DFT results

InGaZnO4 in a low-density amorphous state at 4.75 g/cm³, O atom (bonded to 1 In, 1 Ga and 1 Zn; to 2 In, 1 Ga and 1 Zn without the defect; 3.45 Å from the defect) at an O vacancy (charge +2; the missing O was bonded to 3 In and 1 Ga; nearest metals In at 2.4 Å, In at 2.6 Å, Ga at 2.7 Å, In at 3.0 Å and Zn at 3.6 Å) by HSE06 on r²SCAN geometries (remark: such values missed their lab check; a learned potential made the glass; the structure isn't a minimum in HSE06; includes a lasting rearrangement of the glass; the sign means little, as η is near 1) -> quadrupole coupling C_Q of ¹⁷O 5.04 MHz